[CHGNet 0.3.0 (machine-learned potential)] V3RuCo2Si3 [#44], (001) plane strained biaxially by -2.4%: energy relative to the unstrained cell = 10.52 meV/atom, mean in-plane stress, positive in tension = -4.528 GPa
[rigid-ion Morse (force field)] ZrTiO4 [Cm], +1.6% uniaxial strain along [010]: energy relative to the unstrained cell = 2.793 meV/atom, uniaxial stress, positive in tension = 4.128 GPa
[PET-MAD-S 1.6+D3(BJ) (machine-learned potential)] SnGe3 [#187], (0001) plane strained biaxially by +2%: energy relative to the unstrained cell = 7.170 meV/atom, mean in-plane stress, positive in tension = 2.179 GPa
[revPBE] A-type La2O3, biaxially strained by +3% in the (0001) plane, cell otherwise fixed: energy relative to the unstrained cell = 25.73 meV/atom, mean in-plane stress, positive in tension = 7.467 GPa